crystal	symmetry	case	method	near-Fermi-level density of states (DOS, window half-width ≈ 0.4 eV) [states/eV per atom]	near-E_F spin polarization [%]	total spin magnetic moment of the cell [Bohr magnetons]	largest atomic spin magnetic moment [Bohr magnetons]
CuMn₂Sn₂	Pmma	aluminum incorporated on the tin sublattice (6-fold site), doped with 25% aluminum	LDA	0.812	-13.69	8.922	2.482